DFT results

formula & space group & theory & bulk elastic modulus [GPa] \\
\hline
O$_{2}$PbSTi & P4/mmm & vdW-DF-cx & 131 \\